[r²SCAN] Al6Ni in #10, nonmagnetic calculation: D_calc = 3.36 g/cm^3, cohesive energy Ec = 3.92 eV atom⁻¹, density of states at the Fermi energy = 0.341 per eV per atom
[r²SCAN] CoFe8P in #194: D_calc = 7.66 g/cm^3, formation energy with respect to competing phases = 110 meV/atom, cohesive energy Ec = 4.59 eV atom⁻¹, density of states at the Fermi energy = 0.52 per eV per atom
[r²SCAN] TiTa3O8 in Immm: D_calc = 8.62 g/cm^3, formation energy with respect to competing phases = 47 meV/atom, cohesive energy Ec = 7.25 eV atom⁻¹, density of states at the Fermi energy = 0.28 per eV per atom
[r²SCAN] Si5Sr3Tm2 in #11: D_calc = 4.92 g/cm^3, formation energy with respect to competing phases = 34 meV/atom, density of states at the Fermi energy = 0.41 per eV per atom
[r²SCAN] BaCaGe2O6 in #15, nonmagnetic calculation: D_calc = 4.58 g/cm^3, cohesive energy Ec = 5.31 eV atom⁻¹
[r²SCAN] V6IrSi in Pm-3: D_calc = 8.31 g/cm^3, formation energy with respect to competing phases = 19 meV/atom, cohesive energy Ec = 5.49 eV atom⁻¹, density of states at the Fermi energy = 1.04 per eV per atom
[r2SCAN+rVV10] FePd3Sb4Sc4 in #215: D_calc = 6.95 g/cm^3, formation energy with respect to competing phases = 67 meV/atom, cohesive energy Ec = 4.83 eV atom⁻¹, density of states at the Fermi energy = 0.15 per eV per atom
[r2SCAN+U] Zn2FeScO5 in C2/m: D_calc = 4.96 g/cm^3, formation energy with respect to competing phases = 14 meV/atom
[r²SCAN] AlBe3N3 in #194: D_calc = 3.17 g/cm^3, formation energy with respect to competing phases = 76 meV/atom, cohesive energy Ec = 5.45 eV atom⁻¹
[r²SCAN] Au2IrO5Pt2 in #6: D_calc = 14.13 g/cm^3, formation energy with respect to competing phases = 52 meV/atom, cohesive energy Ec = 4.48 eV atom⁻¹, density of states at the Fermi energy = 0.25 per eV per atom
[r²SCAN] GaGdO2 in #59: D_calc = 5.83 g/cm^3, formation energy with respect to competing phases = 182 meV/atom, cohesive energy Ec = 5.74 eV atom⁻¹, density of states at the Fermi energy = 0.10 per eV per atom
[r²SCAN] Hf5Ti2B2 in Pmn21: D_calc = 10.97 g/cm^3, formation energy with respect to competing phases = 46 meV/atom, cohesive energy Ec = 6.30 eV atom⁻¹, density of states at the Fermi energy = 0.57 per eV per atom
[r²SCAN] AsCaLi in #129: D_calc = 3.26 g/cm^3, formation energy with respect to competing phases = 18 meV/atom, cohesive energy Ec = 3.39 eV atom⁻¹
[r²SCAN] CdBeO2 in P-421m: D_calc = 6.28 g/cm^3, formation energy with respect to competing phases = 44 meV/atom, cohesive energy Ec = 4.71 eV atom⁻¹, density of states at the Fermi energy = 0.01 per eV per atom
[r²SCAN] Cu2Li2O3 in #139: D_calc = 4.99 g/cm^3, cohesive energy Ec = 3.99 eV atom⁻¹, density of states at the Fermi energy = 0.117 per eV per atom
[r²SCAN] IrMnNiSnV4 in #166: D_calc = 9.18 g/cm^3, formation energy with respect to competing phases = 103 meV/atom, cohesive energy Ec = 4.91 eV atom⁻¹, density of states at the Fermi energy = 0.50 per eV per atom